Simulation summary

r2SCAN meta-GGA predicts that orthorhombic Ca₂Cd₃Sn₆ (Cmcm) has a theoretical electronic band gap of 0.00 eV.